Computed values

the study of a defect (r²SCAN, against HSE06's band edges) gives Ti at the Cu position (TiCu) in Cu$_{6}$Zn$_{3}$Sn$_{3}$Se$_{4}$S$_{8}$ in Cm a mid-gap defect formation energy in the most favourable chemical-potential limit of 2.20 eV.
the study of a defect (r²SCAN, against HSE06's band edges) gives interstitial H ($\mathrm{H_{i}}$) in Cu$_{2}$ZnSnSe$_{2}$S$_{2}$ in Fmm2 a mid-gap defect formation energy in the most favourable chemical-potential limit of 1.45 eV.
the study of a defect (r²SCAN+rVV10, against HSE06's band edges) gives In at the As position (InAs) in GeAs$_{2}$Se$_{4}$ in R-3m a mid-gap defect formation energy in the most favourable chemical-potential limit of -0.12 eV and a ΔH$_{f}$ of the defect at E$_{F}$ = E$_{VBM}$ + E$_{g}$/2 on its energetically preferred site, in its most favorable growth limit of -0.12 eV.
the study of a defect (r²SCAN, against HSE06's band edges) gives interstitial C in SrMg2O3 in Immm a mid-gap defect formation energy in the most favourable chemical-potential limit of 4.70 eV and an interstitial E$_{f}$ at E$_{F}$ = E$_{g}$/2 (elemental chemical potential) of 4.70 eV.
the study of a defect (r²SCAN+rVV10, against HSE06's band edges) gives interstitial Ga ($\mathrm{Ga_{i}}$) in stannite-type Cu$_{2}$CdGeTe$_{4}$ a mid-gap defect formation energy in the most favourable chemical-potential limit of 2.00 eV and an interstitial E$_{f}$ at E$_{F}$ = E$_{g}$/2 (elemental chemical potential) of 1.13 eV.
the study of a defect (r²SCAN, against HSE06's band edges) gives interstitial Fe ($\mathrm{Fe_{i}}$) in cassiterite (tin(IV) oxide) a mid-gap defect formation energy in the most favourable chemical-potential limit of -0.30 eV and an interstitial E$_{f}$ at E$_{F}$ = E$_{g}$/2 (elemental chemical potential) of -0.38 eV.
the study of a defect (r²SCAN, against HSE06's band edges) predicts that interstitial H in Ga8SbAs7 in F-43m has a mid-gap defect formation energy in the most favourable chemical-potential limit of 2.00 eV.
the study of a defect (r²SCAN+rVV10, against HSE06's band edges) predicts that interstitial N ($\mathrm{N_{i}}$) in Mg$_{2}$CdSeS$_{2}$ in Cmc2$_{1}$ has a mid-gap defect formation energy in the most favourable chemical-potential limit of 4.02 eV and an interstitial E$_{f}$ at E$_{F}$ = E$_{g}$/2 (elemental chemical potential) of 2.99 eV.
the study of a defect (r²SCAN, against HSE06's band edges) predicts that Ru at the Ca position (RuCa) in Ca$_{3}$GeO in Pnma has a mid-gap defect formation energy in the most favourable chemical-potential limit of 3.16 eV.
the study of a defect (r²SCAN+rVV10, against HSE06's band edges) gives Cu at the Mg position (CuMg) in zinc blende magnesium telluride a mid-gap defect formation energy in the most favourable chemical-potential limit of 0.40 eV.
the study of a defect (r²SCAN, against HSE06's band edges) predicts that Cu at the Ti position (CuTi) in Sr$_{2}$Ti$_{3}$O$_{8}$ in C2/m has a mid-gap defect formation energy in the most favourable chemical-potential limit of 1.59 eV and a ΔH$_{f}$ of the defect at E$_{F}$ = E$_{VBM}$ + E$_{g}$/2 on its energetically preferred site, in its most favorable growth limit of 1.26 eV.
the study of a defect (r²SCAN, against HSE06's band edges) gives W at the Th position (WTh) in Th$_{2}$Se$_{5}$ in Pbcn a mid-gap defect formation energy in the most favourable chemical-potential limit of 3.77 eV.